Calculated properties

Lu2AgHg (Fm-3m), gap: HSE06, wavelength: 365, period: 100, width: 30, height: 150 / Meep, on PBEsol / wire-grid polarizer extinction ratio at 365 nm: 22.7 dB / WGP transmittance at 365 nm: 65 %
Sc3AlC4 (Immm) / Meep, on r2SCAN / wire-grid polarizer extinction ratio at 365 nm: 17.2 dB / WGP transmittance at 365 nm: 66 %
HfS (Fm-3m) / Meep, on r2SCAN / wire-grid polarizer extinction ratio at 365 nm: 13.0 dB / WGP transmittance at 365 nm: 59 %
Ti3O3N2 (Cmcm) / Meep, on r2SCAN+U with the gap of HSE06 / wire-grid polarizer extinction ratio at 365 nm: 5.9 dB / WGP transmittance at 365 nm: 87 %